Calculated properties

compound, space group, theory, Voigt-Reuss-Hill Poisson ratio ν_VRH, longitudinal acoustic velocity (polycrystalline average) [km/s], transverse acoustic velocity vT in polycrystalline form [km/s], Debye temperature from elastic wave velocities [K]
cubic Zr3Te, Pm-3n, PBEsol, 0.363, 4.422, 2.050, 248.2
cubic Cu4ZnRh, F-43m, HSE06, 0.350, 4.707, 2.263, 324.2